Computed values

At the rVV10 level, AuAs<sub>2</sub>OF<sub>11</sub> (space group P1) (middle pair) shows an electronic density of states near the Fermi level (within about 0.4 eV) of 0.052 states/eV per atom and a pair interaction energy E<sub>int</sub> (negative values indicate attraction) of -0.028 eV.
According to SevenNet-l3i5 (machine-learned potential), NaAcPb2SeS3 (space group Imm2) has a ΔH<sub>f</sub> of -1.16 eV per atom.
At the LDA level, Hg<sub>8</sub>SeS<sub>3</sub>Te<sub>4</sub> (space group C2) shows a calculated VBM–CBM gap of 0.00 eV.
According to HSE06, FeCo<sub>5</sub>Pd<sub>2</sub>(11-20) surface (space group P3m1) (3.8 Å film) (remark: doubtful: the cells may be in different spin or electronic states, so their differences needn't come from the stated change) has a work function of 4.39 eV.